Simulation summary

Crystal; Space group; Case; Method; Result
SrPtAl2Si; I4mm, no. 107; -; rSCAN; N(E) within ~0.4 eV of EF 0.320 states/eV per atom
MgScZr; P4/nmm, no. 129; neutral O interstitial defect (O_i), 24 atoms/cell; r2SCAN; N(E) within ~0.4 eV of EF 0.841 states/eV per atom
Ta4Nb4Co; I4/mmm, no. 139; -; LDA; N(E) within ~0.4 eV of EF 1.039 states/eV per atom
ScPt2Zn3; P6/mmm, no. 191; -; r2SCAN; N(E) within ~0.4 eV of EF 0.465 states/eV per atom
Ta2W3MoN6; P3m1, no. 156; neutral missing N atom (v_N) (next to 4 W), 48 atoms/cell; r2SCAN; N(E) within ~0.4 eV of EF 0.532 states/eV per atom
Hf3Nb3TiC7; Cm, no. 8; neutral Nb-on-Hf antisite defect (Nb_Hf) (site 3 of 3), 42 atoms/cell; rev-vdW-DF2; N(E) within ~0.4 eV of EF 0.274 states/eV per atom
Hf5Si3; P63/mcm, no. 193; Sc substituting for Hf (Sc_Hf) (15-fold site), Sc doping level: 3.33%; r2SCAN; N(E) within ~0.4 eV of EF 0.447 states/eV per atom
A15 V3Al; -; In substituting for Al (In_Al), In doping level: 25%; r2SCAN+D3(BJ); N(E) within ~0.4 eV of EF 1.290 states/eV per atom
Ag3Zn4Al2; C2/m; Cu substituting for Ag (next to 2 Ag, 4 Al and 6 Zn), 1 in 12; HSE06; N(E) within ~0.4 eV of EF 0.239 states/eV per atom
Ni3Zn; I4/mmm, no. 139; neutral missing Ni atom (v_Ni) (site 3 of 3), 32 atoms/cell; BEEF-vdW; "N(E) within ~0.4 eV of EF 1.123 states/eV per atom; degree of spin polarisation around EF -34.05 %; net spin magnetic moment per cell 7.137 Bohr magnetons; maximum local spin moment 0.433 Bohr magnetons"
CaMg4Rh; Pmma, no. 51; -; HSE06; N(E) within ~0.4 eV of EF 0.444 states/eV per atom
tin monosulfide; Amm2, no. 38; Al substituting for Sn (Al_Sn) (4-fold site), Al doping level: 4.17%; rVV10; N(E) within ~0.4 eV of EF 0.127 states/eV per atom